Calculated properties

1. cubic manganese aluminum (Pm-3m), -1% biaxial strain parallel to (111): SevenNet-l3i5 (machine-learned potential) (remark: without LO-TO splitting) top zone-centre optical mode 317 1/cm
2. tetragonal ScGaAl2N4 (P-42m), -3% uniaxial strain parallel to [001]: AM05 energy relative to the unstrained structure 3.666 meV/atom, longitudinal stress in uniaxial tension (+) or compression (−) -3.130 GPa
3. coesite (silicon dioxide) (C2/c), -1.2% biaxial strain parallel to (100): r2SCAN+D3(BJ) average high-frequency dielectric constant 2.555, long-wavelength refractive index n∞ averaged over polarisation directions 1.599 [observed: unstrained SiO2 (amorphous): electronic permittivity = 2.25; unstrained SiO2 (coesite, C2/c): refractive index = 1.59 (at 589 nm, single listed index)]
4. trigonal Al3PAs2 (P3m1), 1.5 GPa: PBEsol V/N 22 Å³/atom
5. hexagonal CsZnAs (P6_3/mmc): r2SCAN computed direct band gap 0.752 eV
6. rhombohedral RbLi2SbBr6 (R-3), -0.8% biaxial strain parallel to (0001): PET-MAD-S 1.6 (machine-learned potential) lowest zone-centre optic mode frequency (negative when imaginary) 38.28 1/cm
7. trigonal SrSiSO6 (P312): PBEsol C33 198.5 GPa, C44 54.69 GPa, Poisson's ratio from the Hill-averaged bulk and shear moduli 0.266, speed of sound (longitudinal, polycrystalline) 7.803 km/s, transverse sound velocity vt of the polycrystalline aggregate 4.407 km/s, θD from elastic constants 655.5 K
8. tetragonal YRu2Cu2C (P4/mmm), lattice fixed to that of YRu2Zn2C: r2SCAN+SOC N(E) within ~0.2 eV of EF 0.753 states/eV per atom
9. Mg6Al2N (Fm-3m), on the lattice of Mg6In2N: WC (remark: without LO-TO splitting) top zone-centre optical mode 435 1/cm
10. monoclinic Fe4Pt4AlGa (P2/m): PBEsol average bond length from Al to its 12 closest atoms 2.662 Å, average bond length from Ga to its 12 closest atoms 2.670 Å
11. CdIn4P4Se (R3m), +2.4% shear strain between [1-100] and [11-20]: SevenNet-0 (machine-learned potential) (remark: without LO-TO splitting) top zone-centre optical mode 318 1/cm
12. tetragonal Co2HfSi2 (I4/mmm), -1% biaxial strain parallel to (110): WC N(E) within ~0.2 eV of EF 0.506 states/eV per atom
13. cubic Ni7Ge (Fm-3m): PBEsol+DMFT largest long-lived d-shell local moment in the paramagnetic state 0.278 μ_B, max. d-shell μ_inst 1.044 μ_B, QP mass enhancement 1.951
14. tetragonal Cu2FeBr4 (I-42m): r2SCAN V/N 26 Å³/atom
15. rhombohedral Cd3Be2S4Te (R3m): PET-OMat-S+D3(BJ) (machine-learned potential) C44 12.25 GPa, Poisson's ratio from the Hill-averaged bulk and shear moduli 0.374, speed of sound (longitudinal, polycrystalline) 4.297 km/s, transverse sound velocity vt of the polycrystalline aggregate 1.930 km/s, θD from elastic constants 231.0 K
16. hexagonal Ni2AgSn (P6_3/mmc): r2SCAN intrinsic resistivity at 300 K 10 μΩ-cm
17. tetragonal Ba2HgTe2F2 (P-4m2): PBEsol+D3 lowest zone-centre optic mode frequency (negative when imaginary) 40.42 1/cm
18. monoclinic YBS3 (C2/m): HSE06 computed direct band gap 2.687 eV
19. orthorhombic Ge3SnO8 (Pmmm): r2SCAN θD from elastic constants 684.4 K
20. monoclinic Mo2WRu3Ni6 (C2/m), (001) biaxial strain, ε∥ = -3.6%, ε⊥ = 0: HSE06 N(E) within ~0.4 eV of EF 0.504 states/eV per atom, energy relative to the unstrained structure 76.59 meV/atom, mean in-plane stress σ∥ (positive = tensile) -30.55 GPa
21. RuTi3CN (Amm2), on the lattice of HfTi3CN: r2SCAN N(E) within ~0.2 eV of EF 0.600 states/eV per atom
22. rhombohedral RaAlInBr6 (R3): SOGGA me* 1.05 mₑ
23. tetragonal RbMgAgTe2 (I-4m2): SCAN (remark: doubtful) mh* (harmonic average over directions) 0.865 mₑ
24. tetragonal V3Al (P4/mmm), -2.4% biaxial strain parallel to (100): LAK computed band gap 0.0 eV [observed: unstrained V3Al (A15, Pm-3n): band gap = 0 eV (a metal, no gap)]